Computed values

When an unsupported (011) nanosheet comprising 4 cationic layers of orthorhombic Pca21-Hf0.5Zr0.5O2 (polar axis [001], Hf planes alternating with Zr planes, adsorbed F⁻ (positive face) and F on O sites (negative face), each at a coverage of 1 per 37 Å²) is calculated with LDA on r²SCAN+rVV10 geometries (remark: not checked against measurements), the surface formation energy (mean of both faces, relative to the crystal and free HF and H2O at 0 K) is 0.99 J/m2, the energy measured from bulk monoclinic (P21/c) and reservoirs of free HF and H2O at 0 K is 620.0 meV per cation, the energy of the uncleaved crystal above the bulk monoclinic phase (space group P21/c) is 43.3 meV per cation, the total-energy change from the pristine slab per charge pair introduced at the surfaces, with HF as reactant and H2O as product (negative = exothermic) is -4.370 eV and the vacuum level offset ΔE_vac (positive polar face minus negative polar face) is 1.74 eV.

We ran LAK on r²SCAN geometries on a Zn atom (bonded to 5 O at 2.00 to 2.30 Å) in amorphous phase of InGaZnO4 (3 K/ps quench) (quenched, defect-free, sample ID 8) (remark: such values missed their lab check; a learned potential made the glass) and found that its QCC C_Q for Zn-67 is -21.0 MHz.

When the gas-phase dissociative ionization e⁻ + AlMe2Et → AlMe2⁺ + C2H5 + 2 e⁻ is calculated with B2GP-PLYP-D3(BJ)//ωB97X-D3(BJ) (remark: not checked against measurements), the 0 K thermochemical limit for the reaction is 9.30 eV.

We ran HSE06-D3(BJ)//r²SCAN+rVV10 on the etch step (*O)2SiF2 + HF(g) + HF(g) → (*O)SiF3 + *OH + HF(g) (HF breaking the Si-O back bond, with a second HF as the proton's relay; once the site has reacted with 1 HF) on a-SiO2 with a free-OH surface coverage of 1.4 groups/nm² (fourfold-coordinated Si, initially 1.58/1.58 Å from its F neighbors and 1.59/1.60 Å from its O neighbors, 1.60 Å bond dissociates, 1.45 nm² simulation cell) (remark: not checked against measurements; one patch of a glass that a learned potential made; one site of one small amorphous model; the surface is metastable, as it has a lower form) and found that its energy of reaction for infinitely separated reactants and products is -0.33 eV, its energy of the separated products relative to the separated reactants for the best site found is -0.55 eV and its energy of reaction from infinitely separated reactants to surface-bound products prior to desorption is -0.78 eV.